{"compound": "In2NiPd", "space_group": "P4/mmm", "method": "vdW-DF2", "lowest optical phonon frequency at Γ (imaginary shown as negative) [cm^-1]": 37.76}